At the LDA level, rhombohedral NiIn₂AlO₆ [R3] (remark: doubtful: it includes the strain energy of another functional's geometry) shows a ΔH_f of -2.0 eV atom⁻¹.